{"compound": "C6H8ClNO3", "space_group": "P21/c", "method": "r²SCAN+rVV10", "dNN(H–O) [Å]": 0.98, "dNN(H–N) [Å]": 1.04, "dNN(C–H) [Å]": 1.08, "dNN(C–O) [Å]": 1.22, "dNN(C–N) [Å]": 1.33, "dNN(H–Cl) [Å]": 2.08}
{"compound": "Sr2AlGeAs", "space_group": "P21/m, monoclinic", "method": "r²SCAN+rVV10", "dNN(Al–As) [Å]": 2.36, "dNN(Al–Ge) [Å]": 2.53, "dNN(Sr–As) [Å]": 3.00}
{"compound": "Fe4Ni7Ir", "space_group": "P-1, triclinic", "method": "r2SCAN meta-GGA", "dNN(Fe–Ni) [Å]": 2.44, "closest Ni–Ni contact distance [Å]": 2.46, "dNN(Ni–Ir) [Å]": 2.53}
{"compound": "Ba8InSn2", "space_group": "C2/m", "method": "r2SCAN meta-GGA", "dNN(Ba–Sn) [Å]": 3.48, "dNN(Ba–In) [Å]": 3.60}